Calculated properties

We ran DFT (r2SCAN) on NaSr₄B₃N₆ (Im3̄m, no. 229) and found that its magnetic moment is 0.00 μB/atom.
When LaRhBi (Pnma, no. 62) is calculated with DFT (PBE), the magnetic moment is 0.00 μB/atom.
When Rb₃TiCl₄F₂ (I4/mmm, no. 139) is calculated with r2SCAN+rVV10, the max. atomic moment is 0.63 μ_B, the net magnetization is 0.00 T and the E(lowest non-FM order) − E(FM) is -1 meV per magnetic atom.
When MnO(OH) (Pmn2₁, no. 31) is calculated with r2SCAN+U+rVV10, the computed Eg (direct) is 1.81 eV.
When HgTcF₆ (P4/m, no. 83) is calculated with DFT (r2SCAN), the ρ is 4.78 g/cm³, the formation energy with respect to competing phases is 44 meV per atom and the atomisation energy per atom is 3.57 eV per atom.
We ran r2SCAN+rVV10 on Ag2TeS3 (Cc) and found that its ρ is 5.28 g/cm³, its formation energy with respect to competing phases is 35 meV per atom and its atomisation energy per atom is 3.06 eV per atom.
When RbTaF₆ (R3̄, no. 148) is calculated with DFT (r2SCAN), the mean atomic volume is 16.2 Å³/atom.
We ran DFT (r2SCAN) on Mn₃FeBeB₃ (Pm, no. 6) and found that its mean atomic volume is 8.6 Å³/atom.